Calculated properties

unsupported 8-cation-layer (101) slab cleaved from ferroelectric o-HfO2 (Pca21), polar axis c, at -1.5% biaxial strain, with 1 × (OH⁻ added on the positive face and H⁺ added on the negative face) per 35 Å² cell by r²SCAN+rVV10 (remark: not checked against measurements) → ⟨M–O⟩ bond length of 2-coordinated O at the positive polar (P⁺) termination 2.01 Å, mean Bader partial charge on oxygen atoms bridging 2 cations at the face toward which the polarization points -1.27 e, ⟨M–O⟩ bond length of 3-coordinated O at the positive polar (P⁺) termination 2.15 Å, mean Bader partial charge on oxygen atoms bridging 3 cations at the face toward which the polarization points -1.32 e, avg. OH–cation bond length (CN 2, positive polar face) 2.20 Å, average net Bader charge of 2-fold cation-coordinated OH at the positive polar surface -0.69 e
freestanding (110)-oriented tetragonal Hf0.5Zr0.5O2 (P42/nmc) thin film with a thickness of 12 cation layers, indexed on a 3.6 × 3.6 × 5.2 Å cell, Hf and Zr in alternate planes, bare by r²SCAN+rVV10 (remark: not checked against measurements; it may have no barrier to the lower form; only metastable) → mean cation–O bond length for 2-coordinate O on the lower-vacuum-level side 2.03 Å, mean Bader partial charge of O with cation coordination number 2 at the lower-vacuum-level termination -1.27 e, mean cation–O bond length for 3-coordinate O on the lower-vacuum-level side 2.07 Å, mean Bader partial charge of O with cation coordination number 3 at the lower-vacuum-level termination -1.30 e, mean cation–O bond length for 4-coordinate O on the lower-vacuum-level side 2.24 Å, mean Bader partial charge of O with cation coordination number 4 at the lower-vacuum-level termination -1.36 e
unsupported 5-cation-layer (111) slab cleaved from ferroelectric o-ZrO2 (Pca21), polar axis c, 1×2 cell, with 1 × (OH⁻ added on the positive face and H⁺ added on the negative face) per 92 Å² cell by r²SCAN+rVV10 (remark: not checked against measurements) → ⟨M–O⟩ bond length of 2-coordinated O at the positive polar (P⁺) termination 2.02 Å, mean Bader partial charge on oxygen atoms bridging 2 cations at the face toward which the polarization points -1.28 e, ⟨M–O⟩ bond length of 3-coordinated O at the positive polar (P⁺) termination 2.19 Å, mean Bader partial charge on oxygen atoms bridging 3 cations at the face toward which the polarization points -1.34 e, ⟨M–O⟩ bond length of 4-coordinated O at the positive polar (P⁺) termination 2.20 Å, mean Bader partial charge on oxygen atoms bridging 4 cations at the face toward which the polarization points -1.35 e
free-standing TiO2 in the rutile structure (P42/mnm, (100) slab, thickness = 6 cation layers), 2×2 cell, with 1 H2O taken up on each face per 54 Å² cell by r²SCAN+rVV10 (remark: not checked against measurements) → average bond length of 2-fold coordinated surface O 1.85 Å, average Bader charge on surface O atoms bonded to 2 cations -1.09 e, average bond length of 3-fold coordinated surface O 1.98 Å, average Bader charge on surface O atoms bonded to 3 cations -1.20 e, mean cation–H2O bond distance for 1-fold coordinated H2O at the surface 2.14 Å, average q_Bader of surface H2O bound to 1 cation 0.04 e
free-standing SnO2 in the rutile structure (P42/mnm, (101) slab, thickness = 4 cation layers), bare by r²SCAN+rVV10 (remark: not checked against measurements) → average bond length of 2-fold coordinated surface O 1.99 Å, average Bader charge on surface O atoms bonded to 2 cations -1.20 e, average bond length of 3-fold coordinated surface O 2.12 Å, average Bader charge on surface O atoms bonded to 3 cations -1.26 e